DFT results

formula; case; method; remark; quadrupole coupling C_Q of ⁷¹Ga [MHz]
amorphous InGaO_x (In/Ga = 1/5); "Ga atom (bonded to 4 O; 3.67 Å from the defect) at interstitial H (charge -1; as H on metal; nearest metals Ga at 1.5 Å, Ga at 2.6 Å, Ga at 2.7 Å, In at 2.8 Å and Ga at 3.1 Å)"; LAK on r2SCAN geometries; "such values missed their lab check; a learned potential made the glass; usually not the lowest form at this charge; includes a lasting rearrangement of the glass"; 22.8